Calculated properties

r2SCAN+rVV10 run on (101) surface of α-cristobalite SiO2 with 4.9 Q³ silanols/nm², band of the O-H stretch of weakly hydrogen-bonded OH bonded to Si (one mode per cell) at the reacting site before the step O-SiMe3* + SiH2Cl2 → O-SiH2Cl* + SiMe3Cl (earlier: SiMe3(NMe2) binds at O-H and loses NMe2 as HNMe2), supercell cross-section 1.6 nm² finished: average interatomic distance in the bonds that stretch = 0.968 Å, Cartesian interatomic force constant along the bond = 47.1 eV/Å², H···O hydrogen-bond length = 2.30 Å